Computed values

Task: estimate the a learned potential, quasi-harmonic to first order, on a structure that the potential relaxed and DFT didn't result for calcite-type AlBO3.
Answer: thermal expansion coefficient along the c axis at 300 K from a machine-learned potential 8.9 10⁻⁶/K

Q: What does a learned potential, quasi-harmonic to first order, on a structure that the potential relaxed and DFT didn't give for Ti7TaC8 (space group Fm-3m)?
A: The thermal expansion coefficient along the c axis at 300 K from a machine-learned potential is 5.3 10⁻⁶/K.